Computed values

| formula | symmetry | system | theory | remark | result |
|---|---|---|---|---|---|
| hexagonal ReMoS₄ | P6̄m2 | - | DFT (PBE) | - | density of states within about 0.2 eV of the Fermi level 0.572 states/eV per atom |
| tetragonal Ni₂LaGe₂ | I4/mmm | - | DFT (PBEsol) | - | density of states within about 0.2 eV of the Fermi level 0.783 states/eV per atom; Drude plasma energy (mean over directions) 4.527 eV; Drude plasma energy (in the basal plane) 4.120 eV; Drude plasma energy (along c) 5.246 eV; resistivity times mean free path, ρλ (mean over directions) 11.64 10⁻¹⁶ Ω m²; resistivity times mean free path, ρλ (in the basal plane) 13.00 10⁻¹⁶ Ω m² |
| monoclinic ordered H₂Mg₀.₅Zn₀.₅O₂ | C2/m | - | PBE+D3(BJ) | without LO-TO splitting | highest zone-center phonon 3707 cm-1 |
| trigonal ordered W₀.₂₅Mo₀.₇₅S₁.₇₅Te₀.₂₅ | P3m1 | ε_biax = -1% in the (0001) plane | MACE-MPA-0+D3(BJ) (machine-learned potential) | - | volume 18.1 Å³/atom |